Compound & Symmetry & Case & Method & Remark & Result \\
\hline
m-HfO$_{2}$(001) on a-SiO$_{2}$ & - & O atom (bonded to 1 Si at 1.58 Å and 1 Hf at 2.01 Å with an angle of 117°; 3.4 Å from the defect's centre; 0.3 Å into the amorphous SiO2 from the interface) at an O vacancy with 2 Al in place of 2 Hf beside it (charge +2; 1.2 Å into the monoclinic HfO2 from the interface) in a stack & r2SCAN ΔSCF on HSE06 geometries & atoms' shifts narrowly missed their lab check; one small model of the interface; atoms move off their sites; includes this model's interface dipole & O 1s binding energy shift with respect to the average peak position within the monoclinic HfO$_{2}$ without the defect 0.60 eV \\
ZnO & - & Pd-on-Zn substitution (Pd$_{Zn}$), charge state +1, total spin 3/2, approximate point group C3v & PBEsol on HSE06 geometries & - & spin population summed over all O atoms 1.34 electrons; spin population summed over all Pd atoms 1.51 electrons; spin population summed over all Zn atoms 0.15 electrons \\
transition state of the gas-phase abstraction Co(tmeda)Cl2 + NH2 → Co(CH3N(CH2)CH2CH2N(CH3)CH3)Cl2 + NH3 & - & triplet path; tmeda: tetramethylethylenediamine & ωB97X-D3(BJ) & - & r(C–H) for the bond being broken 1.28 Å; Mayer bond order of the breaking C–H bond 0.63; incipient N–H bond distance 1.38 Å; Mayer's bond order for the nascent nitrogen-hydrogen bond 0.39 \\
In-Ga-O in the amorphous phase (In:Ga at. ratio 1:2) & - & O atom (bonded to 2 In and 1 Ga at 1.82 to 2.18 Å), quenched structure 8, no defects & HSE06 on r2SCAN geometries & such values missed their lab check; a learned potential made the glass & ¹⁷O quadrupolar coupling constant C_Q 5.38 MHz \\
the gas-phase dissociation NbO(OH)(OiPr)2 → Nb(OH)(OiPr)2 + O & - & - & r2SCAN-D4//ωB97X-D3(BJ) & not checked against measurements; a ground state's spin is unsure & bond strength (BDE, 0 K) 8.11 eV \\
Ru(0001) with no preadsorbed species & - & band of the antisymmetric deformation of CH3 bonded to Ru and Si (the lower in wavenumber of 2 such; 2 modes per cell) at the reacting site after the step SiHMe3 → SiMe3* + H*, A$_{cell}$ = 1.0 nm² & GGA-PBEsol & not checked against measurements; the product may have lower forms & surface-normal component of the infrared intensity per cell 0.1 km/mol \\
reaction Ni(CH2CHCH2)(Cp)* → Ni(CH2CHCH2)* + (Cp)* on Si-terminated NiSi2(111) precovered with 5.2 I per nm² & - & lateral cell area: 1.15 nm² & harmonic transition-state theory on RPBE//rev-vdW-DF2 & DFT didn't follow the whole path; may be too fast, as any rise to the separated fragments isn't counted; the reactant is unbound in this method, so this means little & log10 k$_{f}$(200 °C) in s⁻¹ -4.6; log10 k$_{f}$(300 °C) in s⁻¹ -1.5; log10 k$_{f}$(400 °C) in s⁻¹ 0.6 \\
N on O's site near the interface of amorphous SiO2 on amorphous InGaZnO4 & - & 3.0 Å into the amorphous InGaZnO4 from interface 1, at a site bonded to 1 Ga + 1 In + 2 Zn & HSE & one site in one model; its depth differs with its charge & net spin polarization N↑ − N↓ in charge state +3 0.00 Bohr magnetons; shortest bond length of the N atom, to O, charge state +3 1.414 Å; q$_{IAO}$(N), charge state +3 -0.17 e \\
fluorinated bixbyite In2O3(111), with 3.4 F per nm² & - & reaction In* + 3 F* + 2 N2H4(g) → In vacancy + InF3(N2H4)2(g) at a top In atom (originally bonded to 3 O and 3 F), 1.78 nm² cell & RPBE//r2SCAN+rVV10 & not checked against measurements & overall reaction energy, normalised to the number of atoms removed 1.88 eV \\
initially bare 4H-SiC(11-20), after adsorbing 3.7 H per nm² & - & 1.07 nm² cell & HSE06//r2SCAN+rVV10 & r2SCAN+rVV10 missed its lab check on level shifts & VBM of the upper half of the slab vs. vacuum -5.70 eV; E$_{LUMO}$ − E$_{vac}$ for the upper half of the slab -3.70 eV \\
cubic ordered Mg$_{0.75}$Cd$_{0.25}$Te & P-43m & W-on-Cd substitution (W$_{Cd}$), alloy with ordered site occupancies & r2SCAN+rVV10 with HSE06 band edges & such peaks were too low in GaN & photoluminescence peak energy for radiative recombination of a conduction-band electron with the defect in charge state +2 1.41 eV \\
Ga-Zn-O in the amorphous phase (Ga:Zn at. ratio 1:5) & - & Zn atom (bonded to 4 O; 3.33 Å from the defect) at an O vacancy holding one H (charge -1; as H on metal; the missing O was bonded to 1 Ga and 2 Zn; nearest metals Ga at 1.5 Å, Zn at 1.5 Å, Zn at 1.9 Å, Zn at 3.1 Å and Zn at 3.2 Å) & LAK on r2SCAN geometries & such values missed their lab check; a learned potential made the glass; it may ionize in a larger cell; metals trap two of the electrons, and in HSE06 such forms are almost never as stable as charge +1 & ⁶⁷Zn quadrupole coupling constant (C_Q) -25.5 MHz \\
Ga-Zn-O in the amorphous phase (Ga:Zn at. ratio 5:1) & - & O atom (bonded to 3 Ga at 1.85 to 1.87 Å), quenched structure 6, no defects & r²SCAN & such values missed their lab check; a learned potential made the glass & ¹⁷O quadrupolar coupling constant C_Q 4.64 MHz; quadrupolar asymmetry 0.47 \\
CH$_{3}$CH$_{2}$CHC on Rh(100) & - & - & r2SCAN+rVV10//rev-vdW-DF2 & the same calculation in rev-vdW-DF2 missed its lab check & energy of formation from CH$_{4}$(g) and H$_{2}$(g) 2.54 eV \\
single Zr adatom at a close-packed step of Pt(100) & - & - & transition-state theory on RPBE with r2SCAN+rVV10's prefactor & the same calculation in r2SCAN+rVV10 missed its lab check on barriers; the adatom is metastable, as it's lower once it enters or rearranges the surface & k$_{edge}$ per path for hopping along the step foot (T = 25 °C) 0.31 s⁻¹; k$_{edge}$ per path for hopping along the step foot (T = 100 °C) 140 s⁻¹; k$_{edge}$ per path for hopping along the step foot (T = 250 °C) 140000 s⁻¹; k$_{edge}$ per path for hopping along the step foot (T = 400 °C) 6.4e+06 s⁻¹ \\
cubic Y$_{2}$O$_{3}$ & - & Al–N defect pair (Al$_{Y}$–N$_{O}$), energetically preferred configuration in each charge state & HSE & not checked against measurements & ΔV$_{rel}$ (q = +2, E$_{F}$ = E$_{V}$) -3.4 Å^3; relaxation volume for q = +2, E$_{F}$ at the CBM 5.9 Å^3 \\